DFT results

| Formula | Space group | Theory | Result |
|---|---|---|---|
| Ca2MnSbO6 | P21/m | r2SCAN+U | sizes of spin moments (with spin-orbit coupling, Mn) 3.40 μB |
| PuTcB$_2$ | Pnma, No. 62 | DFT-r2SCAN | sizes of spin moments (with spin-orbit coupling, Pu) 3.94 μB |